Computed values

With r2SCAN+rVV10, we obtain for BiHfKO6Pt (space group R3, #146) a calculated density of 9.20 g/cm^3 and a cohesive energy per atom of 5.29 eV atom⁻¹.
Calculations on CsClO4 (space group I41/amd) with r²SCAN yield a calculated density of 3.46 g/cm^3 and a cohesive energy per atom of 2.97 eV atom⁻¹. In experiments on CsClO4 (Pnma), the density is 3.327 g/cm³ (298 K).